Computed values

According to DFT-PBEsol, Cl6 Na1 Rb2 Rh1(10-10) surface [No. 164] (18.0 Å slab) has a surface energy of 0.10 J/m2. According to SCAN+rVV10, ordered Mg0.25Cd0.5Zn0.25Te0.5S0.5 [No. 35] (remark: doubtful) has a hole mass (harmonic mean over directions) of 0.308 m_e. According to DFT-PBEsol, Ru3 Ta1(0001) surface [No. 194] (8.7 Å slab) has a surface energy of 2.53 J/m2. According to DFT-PBEsol, Ga1 Rh3 [No. 59] has an elastic Debye temperature of 361.3 K. At the DFT-HSE06 level, the (100) surface of wurtzite-derived Mg2SbN3 [Cmc21] (15.4 Å film) shows a mean distance to the nearest neighbour of 1.990 Å, a distance between the film's outermost nuclei of 13.54 Å and a shortest distance between two atoms of 1.933 Å. According to DFT-HSE06, C incorporated on the B sublattice in AlB2-type YbB2 (on 1 of 36 sublattice sites) (remark: doubtful: it includes the strain energy of another functional's geometry) has a substitution energy of 0.10 eV. At the DFT-PBEsol level, a film with its surfaces parallel to the (100) planes of Al2 Ti1 V1 (approximately 8 Å in thickness, {110}-oriented with respect to the parent tetragonal axes) shows a lattice constant a of 3.853 Å, a lattice constant b of 7.970 Å, a mean distance to the nearest neighbour of 2.657 Å and a height between the outermost atoms of 5.842 Å. At the DFT-r2SCAN level, Fe1 Sb2(001) surface [No. 58] (6.2 Å slab) (remark: doubtful: the average over energy may be far from the value at the Fermi level itself, and can even change the other way) shows a density of states within about 0.2 eV of the Fermi level of 0.807 states/eV per atom.